Formula, Case, Theory, Remark, Activation energy for migration of the Sn interstitial or interstitialcy along [-101] [eV], Activation energy for migration of the Sn interstitial or interstitialcy along [1-21] [eV]
interphase-boundary diffusion of Sn along coincidence-matched Cu(111)/Al-terminated α-Al2O3(0001), "coincidence-site match of 13:4 surface cells, θ = 13.9°, Al2O3 strain -4.2%, -4.2%", PBEsol, "the same calculation in r2SCAN missed its lab check; an idealized interface; metastable, as the host can rebuild around the defect; may depend on the cell's width; the cell's two interfaces act on each other across the thin layer", 1.81, 1.81